DFT results

Within r2SCAN + Kubo-Greenwood on PBEsol geometries, F randomly substituted for Rh in Rh in No. 225 (defect-to-lattice-site ratio 2.9:100, frozen ions, orientationally averaged) (remark: many defects may have changed form on relaxing) is found to have a residual electrical resistivity of 10.7 uOhm cm and a ρ_res/c (c = defect concentration) of 3.7 μΩ cm per % of sites.